Computed values

| Formula | System | Method | Smallest-magnitude principal value of the ¹⁴N hyperfine tensor [MHz] | Intermediate-magnitude principal value of the ¹⁴N hyperfine tensor [MHz] | A(¹⁴N) principal value (largest in magnitude) [MHz] | Core spin-polarisation contribution to the ¹⁴N Fermi contact term [MHz] |
|---|---|---|---|---|---|---|
| beta-Si3N4 | yttrium atom occupying a silicon lattice site (Y_Si), charge 0, spin 1/2, about Cs symmetry, nucleus: N with 3 Si at 1.71 to 1.74 Å, 2.71 Å from the atom with the most spin, mean of 2 alike | HSE | -0.89 | -0.91 | 4.41 | -1.58 |